DFT results

According to r2SCAN+rVV10, the band of the Si-O stretch of OH bonded to Hf and Si (one mode per cell) at the reacting site before the step O-HfCl3* + glycol → O-HfCl2(OCH2CH2OH)* + HCl (earlier: HfCl4 binds at O-H and loses Cl as HCl) on α-cristobalite SiO2(101) surface with 4.9 single silanol groups per nm² (1.6 nm² cell) has a mean length of the stretching bonds of 1.675 Å and a Cartesian force constant between the bond's two atoms (along the bond) of 18.7 eV/Å².